First-principles data

compound  system  method  remark  result
the reaction CCHCH2O* + O* → CCHCHO* + OH* on Pt(111)  -  harmonic transition-state theory on RPBE//rev-vdW-DF2  -  log10 of the forward reaction rate per site in s⁻¹ at unit coverages and 200 °C 1.9; log10 of the forward reaction rate per site in s⁻¹ at unit coverages and 300 °C 3.9; log10 of the forward reaction rate per site in s⁻¹ at unit coverages and 400 °C 5.3; log10 of the reverse reaction rate per site in s⁻¹ at unit coverages and 300 °C -2.3
Al2O3-covered GaN(0001)  O atom (bonded to 3 Al at 1.79 to 1.85 Å; 2.5 Å from the defect's centre; 1.0 Å into the amorphous Al2O3 from the interface at the N face (000-1) of GaN) at an N vacancy (charge +3; 0.9 Å into the GaN from the interface at the N face (000-1) of GaN) in a stack  PBEsol ΔSCF on HSE06 geometries  atoms' shifts narrowly missed their lab check; one small model of the interface; the glass has partly ordered  EB(O 1s, with defect) − EB(O 1s, same atom without defect) 1.52 eV; O 1s chemical shift due to initial-state effects, relative to the same atom in the defect-free system 1.58 eV; core-hole screening contribution to the O 1s shift with respect to the same atom in the absence of the defect -0.06 eV
(V_O + N) near the interface of amorphous SiO2 with overlying monoclinic HfO2(001)  0.8 Å from interface 2 in m-HfO2  r2SCAN meta-GGA  one site in one model; one charge is only metastable; the passivant doesn't stay bonded at the defect; includes a wider rearrangement of the stack; the same calculation in HSE06 missed its lab check  Et − EV (+5/+4, m-HfO2) -0.25 eV
elementary step Al(CH3CH(CH2)CH3)2(EtCp)(ads) → Al(CH3CH(CH2)CH3)2(ads) + EtCp(ads) on Ni2Al3(10-11) (Al termination)  -  harmonic transition-state theory on r²SCAN+rVV10//rev-vdW-DF2  the same calculation in rev-vdW-DF2 missed its lab check on barriers; an adsorbate's ring lies on the surface, and has nearly left its metal  log10 k_fwd (s⁻¹) at 200 °C 10.1; log10 k_fwd (s⁻¹) at 300 °C 10.6; log10 k_fwd (s⁻¹) at 400 °C 10.9
outward migration of hydrogen at W(100)  H coverage 1.2 atoms/nm², from the most stable site at 2.15–4.3 Å depth to the most stable subsurface site up to 2.15 Å deep, tunneling neglected  BEEF-vdW + harmonic transition-state theory on rescaled rev-vdW-DF2 geometries and vibrations  the same calculation in rev-vdW-DF2 missed its lab check  decimal logarithm of the rate constant k in reciprocal seconds at 200 °C 9.9; decimal logarithm of the rate constant k in reciprocal seconds at 300 °C 10.5; decimal logarithm of the rate constant k in reciprocal seconds at 400 °C 10.9
clean In0.5Ga0.5As(110)  surface Ga atom (bonded to 3 As, and to C of the adsorbate; 0.2 Å below the adsorbate-free surface's top heavy atom) beside reacted GaMe3 (split into C2H6Ga (on As) and CH3 (on Ga)), surface concentration Γ = 0.69 nm⁻²  PBEsol ΔSCF on r²SCAN+rVV10 geometries  its lab check passed, but had no case like this; the alloy is an ordered stand-in; its calibration, in a metal, may not carry over; other products may be lower  Ga 2p3/2 BE (vs. E_vac of the adsorbate-free surface, one-point calibration to experiment) 1121.24 eV
a single Nb adatom on bare TaC(100)  -  rev-vdW-DF2  the same calculation in r2SCAN+rVV10 missed its lab check on metal adatoms  energy change on adsorbing an isolated atom on the surface (negative if bound) -4.848 eV
amorphous In-Zn oxide (In:Zn = 1:2)  O atom (of a hydroxyl; neighbours Zn at 1.99 Å (which has 4 O), Zn at 2.14 Å (5 O), In at 2.39 Å (6 O); H at 0.975 Å; 0.97 Å from the defect) at interstitial H (charge -1; as a hydroxyl; nearest metals Zn at 2.4 Å, In at 2.5 Å, Zn at 2.6 Å, In at 2.7 Å and Zn at 2.7 Å)  LAK on r²SCAN geometries  such values missed their lab check; a learned potential made the glass; it may ionize in a larger cell; metals trap two of the electrons, and in HSE06 such forms are almost never as stable as charge +1  ¹⁷O quadrupole coupling constant (C_Q) -6.76 MHz; quadrupole asymmetry parameter η 0.15